Simulation summary

NaInSe2 [R-3m], Ti substituting for In, 14.3% Ti by PBEsol → cell length a 3.957 Å, c-axis length 20.78 Å, mean distance between the dopant and its 6 nearest neighbours 2.621 Å, change in cell volume per atom -1.370 %
beta1-NiZn (110), 7.5 Å thick film by r2SCAN → mean nearest-neighbor separation 2.450 Å, slab thickness between the outermost nuclei 5.882 Å, shortest nearest-neighbor distance 2.412 Å